Calculated properties

[r2SCAN+DMFT at 600 K with a fixed double counting] Fe15GaGe4 (space group #123): relative change in resistivity for a tenfold reduction in the assumed scattering rate = 6 %, S²σ (paramagnetic, DMFT, T = 600 K) = 0.2 μW/(cm K²), κel (DMFT, PM phase, T = 600 K) = 12.1 W/(m·K)
[r2SCAN+DMFT at 600 K with a fixed double counting] NbV2S (space group I-42m), double counting: fixed, bands: r2scan, kelvin: 600: relative change in resistivity for a tenfold reduction in the assumed scattering rate = 80 %
[r2SCAN+DMFT at 600 K with a fixed double counting] SmMn4Al8 (space group #139): relative change in resistivity for a tenfold reduction in the assumed scattering rate = 23 %, S²σ (paramagnetic, DMFT, T = 600 K) = 0.1 μW/(cm K²), κel (DMFT, PM phase, T = 600 K) = 12.0 W/(m·K)
[PBEsol+DMFT at 600 K with a fixed double counting] Co2VAl (space group #225), double counting: fixed, bands: pbesol, kelvin: 600: relative change in resistivity for a tenfold reduction in the assumed scattering rate = 37 %, S²σ (paramagnetic, DMFT, T = 600 K) = 10.0 μW/(cm K²), κel (DMFT, PM phase, T = 600 K) = 10.5 W/(m·K)
[r2SCAN+DMFT at 600 K with a fixed double counting] VMnGa5 (space group #65): relative change in resistivity for a tenfold reduction in the assumed scattering rate = 3 %, S²σ (paramagnetic, DMFT, T = 600 K) = 0.0 μW/(cm K²), κel (DMFT, PM phase, T = 600 K) = 7.8 W/(m·K)
[r2SCAN+DMFT at 600 K with a fixed double counting] MnNi4 (space group #65), double counting: fixed, bands: r2scan, kelvin: 600: relative change in resistivity for a tenfold reduction in the assumed scattering rate = 25 %, S²σ (paramagnetic, DMFT, T = 600 K) = 2.7 μW/(cm K²), κel (DMFT, PM phase, T = 600 K) = 24.9 W/(m·K)
[r2SCAN+DMFT at 600 K with a fixed double counting] Mn2FeSn3 (space group Cmmm): relative change in resistivity for a tenfold reduction in the assumed scattering rate = 4 %, S²σ (paramagnetic, DMFT, T = 600 K) = 0.6 μW/(cm K²), κe (DMFT, 600 K) = 6.67 W/(m·K)
[r2SCAN+DMFT at 600 K with a fixed double counting] LaCo2AsN (space group #63): relative change in resistivity for a tenfold reduction in the assumed scattering rate = 56 %